Simulation summary

* InGaN2 (Pmc21), (010) surface, 11.8 Å film: DFT (PBE) mean distance to the nearest neighbour 2.001 Å, distance between the film's outermost nuclei 9.684 Å, shortest distance between two atoms 1.954 Å
* (010) orthorhombic YPb₂VO₆ surface (Amm2, #38), 12.4 Å slab: DFT (PBEsol) surface energy 0.6 J/m²
* monoclinic TaMoS₄ (Cm, #8), nanosheet, 1 ML: optB88-vdW cleavage energy 0.5 J/m²
* (010) orthorhombic HfZr₂CN₂ surface (Imm2, #44), 4.6 Å slab: DFT (PBEsol) surface energy 1.8 J/m²
* (100) orthorhombic FeTeS surface (Pmn2₁, #31), 5.4 Å slab: DFT (PBEsol) (remark: doubtful) mean distance to the nearest neighbour 2.191 Å, distance between the film's outermost nuclei 3.819 Å, shortest distance between two atoms 2.058 Å
* hexagonal GaTe: DFT (PBE) (remark: doubtful: it includes the strain energy of another functional's geometry) formation energy -0.4 eV per atom; vs measured: GaTe (C2/m): formation enthalpy = -78 kJ/mol (298 K, calorimetry)
* TaPtSi2 (Pmn21), (100) surface, 3.5 Å film: DFT (PBEsol) mean distance to the nearest neighbour 2.402 Å, distance between the film's outermost nuclei 1.850 Å, shortest distance between two atoms 2.375 Å
* trigonal Ga₃PAsSb (P3m1, #156): PBE+D3(BJ) density of states within about 0.4 eV of the Fermi level 0.044 states/eV per atom
* Co4HfZrSi4 (P4/mmm): DFT (PBEsol) elastic constant C33 350.8 GPa, elastic constant C44 122.3 GPa, Poisson's ratio (Hill average) 0.260
* monoclinic MgZnCd₂O₄ (Pm, #6): DFT (PBEsol) volume 14 Å³ per atom
* 2H epsilon-GaSe, nanosheet, 1 ML: PBE+D3(BJ) formation energy -0.5 eV per atom
* ZrTi2N3 (P-3m1), neutral N vacancy (next to 6 Ti), 24-atom cell: DFT (PBEsol) mean outward shift of the defect site's first shell of neighbours 0.073 Å, largest shift of a host atom 0.073 Å
* monoclinic CaBaHfZrO₆ (Pm, #6): PBE0@PBE calculated band gap 6.1 eV
* FeNiS₂, nanosheet: DFT-LDA magnetic moment 0.3 μB per atom
* trigonal SnSi₅ (P3m1, #156): HSE06@PBE calculated smallest direct gap 1.045 eV
* monoclinic ScSb₃Se₄Te₂ (Cm, #8), neutral native Sc interstitial, 30-atom host supercell: PBE+D3(BJ) largest shift of a host atom 0.449 Å
* (11-20) beta-NiS surface, 9.4 Å slab: DFT (r2SCAN) work function 5.4 eV
* Rb2ZnNiCl6 (P-3m1): optB88-vdW formation energy -1.7 eV per atom
* (100) rutile GeO₂ surface (P4₂/mnm, #136), 11.1 Å slab: HSE06@PBE calculated band gap 3.7 eV; vs measured: bulk GeO2 (rutile, P42/mnm): band gap = 4.68 eV
* (010) monoclinic ordered Sr₀.₂₅Ca₀.₇₅O surface (C2/m, #12), 6.9 Å slab: DFT (PBEsol) electron affinity 1.4 eV
* tetragonal ordered W₀.₅Mo₀.₅O₃ (P4mm, #99), N substitutional on O (next to 1 W), 1/24 substitution: DFT (PBEsol) substitution energy 4.8 eV
* (11-20) rhombohedral InB₃P₂Sb₂ surface (R3m, #160), 3.7 Å slab: HSE03 calculated band gap 1.5 eV
* tetragonal Cu₃Al (P4/mmm, #123), neutral Cu antisite on the Al site, aluminum-rich, 32 atoms/cell: DFT (PBE) formation energy 0.9 eV
* Be2Li (Fd-3m), neutral Li-on-Be antisite, 48-atom cell: PW91 density of states within about 0.4 eV of the Fermi level 0.267 states/eV per atom
* (100) tetragonal ordered Zr₀.₅Ti₀.₅O₂ surface (I-4m2, #119), 5.9 Å slab: DFT-LDA electron affinity 4.6 eV
* rhombohedral ordered Mg₀.₅Zn₀.₅Se (R3m, #160): PBE+D3 (remark: without LO-TO splitting) highest zone-center phonon 313 cm⁻¹
* zinc-blende GaAs (F-43m, #216), Ge substitutional on Ga, 1/16 substitution: WC (remark: doubtful) substitution energy 1.3 eV
* ordered AlTe₀.₅Se₀.₅, nanosheet: PBE+D3(BJ) (remark: doubtful) ionization energy 5.4 eV
* (11-20) rhombohedral PtAgCu₃ surface (R3m, #160), 4.1 Å slab: EAM (force field) surface energy 1.9 J/m²
* Si5C3Ge2 (C2), neutral C vacancy (site 1 of 2), 30-atom cell, from the pure elements: DFT (PBEsol) formation energy 2.2 eV
* tetragonal MgCdPb₂O₄ (I4mm, #107): rVV10 formation energy -1.4 eV per atom
* (010) orthorhombic ScGaAlN₃ surface (Imm2, #44), 8.7 Å slab: RPBE (remark: doubtful: it includes the strain energy of another functional's geometry) surface energy 0.6 J/m²